Simulation summary

Formula  Symmetry  Method  Volume [Å³ per atom]
CuSn2Sb3  Cm  PET-OMat-S (machine-learned potential)  32.6